Sc-doped wurtzite AlN with Sc on 16.7% of cation sites, (0001) film at +1% biaxial strain, one quasi-random Al40Sc8N48 cell
functional: r2SCAN+rVV10
V per cation: 22.11 Å^3
axial ratio: 1.541
mean wurtzite u value: 0.3913
(σ_xx + σ_yy)/2 with z along the plane normal, tensile positive: 3.7 GPa